Calculated properties

- zinc oxide, complex formed by copper replacing zinc and an oxygen monovacancy, charge +2, spin 1/2, about Cs symmetry, nucleus: Zn with 4 O at 1.95 to 1.97 Å, 3.33 Å from the atom with the most spin, mean of 2 alike: HSE06 hybrid DFT quadrupole coupling constant of ⁶⁷Zn -4.59 MHz, η 0.78, ∫(ρ↑ − ρ↓) dV over the atom's Voronoi cell 0.000 electrons, d-projected spin magnetization within the atom's PAW sphere 0.001 electrons